Simulation summary

Task: estimate the DFT (r2SCAN) result for an O atom (bonded to 3 Ga; 2.97 Å from the defect) at an O vacancy (charge +2; the missing O was bonded to 1 In, 2 Ga and 1 Zn; nearest metals Zn at 2.2 Å, Ga at 2.3 Å, Ga at 2.3 Å, In at 2.5 Å and Ga at 3.3 Å) in amorphous In-Ga-Zn oxide (In:Ga:Zn = 2:3:1) (remark: not checked against measurements; a learned potential made the glass; includes a lasting rearrangement of the glass; without the cell's charged background, about 0.2 eV higher per unit of positive charge; with the core hole its sign may differ).
Answer: initial-state O 1s binding-energy shift (relative to its element's mean in the defect-free film) 1.24 eV and initial-state O 1s binding-energy shift (relative to the same atom without the defect) 0.42 eV

Task: estimate the DFT (r2SCAN) result for an O atom (bonded to 3 Ga; 2.52 Å from the defect) at an O vacancy holding one H (charge +1; as H on metal; the missing O was bonded to 1 In and 2 Ga; nearest metals Ga at 2.0 Å, In at 2.1 Å, Ga at 2.2 Å, Ga at 3.1 Å and In at 3.6 Å) in a-InGaZnO (In:Ga:Zn = 1:4:1) (remark: not checked against measurements; a learned potential made the glass; without the cell's charged background, about 0.2 eV higher per unit of positive charge; with the core hole its sign may differ).
Answer: initial-state O 1s binding-energy shift (relative to its element's mean in the defect-free film) 0.00 eV and initial-state O 1s binding-energy shift (relative to the same atom without the defect) -0.40 eV

Task: estimate the DFT (r2SCAN) result for an O atom (bonded to 3 Ga; 3.32 Å from the defect) at an O vacancy holding one H (charge -1; as H on metal; the missing O was bonded to 3 Ga; nearest metals Ga at 1.5 Å, Ga at 2.0 Å, Zn at 2.7 Å, Ga at 2.8 Å and Zn at 3.4 Å) in amorphous oxide of Ga and Zn in the atomic ratio 2:1 (remark: not checked against measurements; a learned potential made the glass; metals trap two of the electrons; without the cell's charged background, about 0.2 eV higher per unit of positive charge; with the core hole its sign may differ).
Answer: initial-state O 1s binding-energy shift (relative to its element's mean in the defect-free film) -0.71 eV and initial-state O 1s binding-energy shift (relative to the same atom without the defect) -0.20 eV

Q: What does DFT (r2SCAN) give for an O atom (bonded to 3 Ga; 3.93 Å from the defect) at an O vacancy (charge +2; the missing O was bonded to 1 In and 2 Ga; nearest metals Ga at 2.1 Å, In at 2.3 Å, Ga at 2.4 Å, Ga at 3.0 Å and In at 3.5 Å) in amorphous oxide of In and Ga in the atomic ratio 1:1 (remark: not checked against measurements; a learned potential made the glass; without the cell's charged background, about 0.2 eV higher per unit of positive charge; with the core hole its sign may differ)?
A: The initial-state O 1s binding-energy shift (relative to its element's mean in the defect-free film) is 0.00 eV and the initial-state O 1s binding-energy shift (relative to the same atom without the defect) is 0.36 eV.

Task: estimate the DFT (r2SCAN) result for an O atom (neighbours In at 2.04 Å (which has 5 O), In at 2.15 Å (4 O), In at 2.18 Å (5 O); 3.32 Å from the defect) at an O vacancy holding one H (charge -1; as H on metal; the missing O was bonded to 3 In and 1 Zn; nearest metals In at 1.9 Å, In at 2.1 Å, In at 2.6 Å, Zn at 2.7 Å and In at 2.9 Å) in amorphous In-Zn oxide (In:Zn = 2:1) (remark: not checked against measurements; a learned potential made the glass; it may ionize in a larger cell; metals trap two of the electrons, and in HSE06 such forms are almost never as stable as charge +1; without the cell's charged background, about 0.2 eV higher per unit of positive charge; with the core hole its sign may differ).
Answer: initial-state O 1s binding-energy shift (relative to its element's mean in the defect-free film) -0.23 eV and initial-state O 1s binding-energy shift (relative to the same atom without the defect) -0.76 eV

Q: What does DFT (r2SCAN) give for an O atom (bonded to 3 Ga; 2.42 Å from the defect) at an O vacancy holding one H (charge +1; as H on metal; the missing O was bonded to 4 Ga; nearest metals Ga at 1.9 Å, Ga at 2.1 Å, Ga at 2.5 Å, Ga at 2.7 Å and Ga at 3.0 Å) in amorphous oxide of In and Ga in the atomic ratio 1:5 (remark: not checked against measurements; a learned potential made the glass; the structure isn't a minimum in HSE06; includes a lasting rearrangement of the glass; without the cell's charged background, about 0.2 eV higher per unit of positive charge; with the core hole its sign may differ)?
A: The initial-state O 1s binding-energy shift (relative to its element's mean in the defect-free film) is -0.10 eV and the initial-state O 1s binding-energy shift (relative to the same atom without the defect) is -0.01 eV.

Task: estimate the DFT (r2SCAN) result for an O atom (bonded to 3 In and 1 Zn; 3.00 Å from the defect) at an O vacancy with one H 2.6 Å away (charge -1; as H on metal; the missing O was bonded to 3 In and 1 Zn; the metals nearest to the vacant site are In at 1.8 Å, Zn at 2.3 Å, In at 2.3 Å, In at 2.6 Å and Zn at 2.8 Å) in a-InGaZnO (In:Ga:Zn = 2:1:3) (remark: not checked against measurements; a learned potential made the glass; it may ionize in a larger cell; metals trap two of the electrons, and in HSE06 such forms are almost never as stable as charge +1; without the cell's charged background, about 0.2 eV higher per unit of positive charge; with the core hole its sign may differ).
Answer: initial-state O 1s binding-energy shift (relative to its element's mean in the defect-free film) -0.12 eV and initial-state O 1s binding-energy shift (relative to the same atom without the defect) -0.41 eV

Task: estimate the DFT (r2SCAN) result for an O atom (bonded to 2 Ga and 1 Zn; 2.87 Å from the defect) at an O vacancy (charge 0; the missing O was bonded to 2 Ga and 1 Zn; nearest metals Ga at 1.3 Å, Zn at 1.8 Å, Ga at 2.4 Å, Ga at 2.9 Å and Zn at 3.5 Å) in amorphous Ga-Zn oxide (Ga:Zn = 5:1) (remark: not checked against measurements; a learned potential made the glass; with the core hole its sign may differ).
Answer: initial-state O 1s binding-energy shift (relative to its element's mean in the defect-free film) 0.18 eV and initial-state O 1s binding-energy shift (relative to the same atom without the defect) 0.29 eV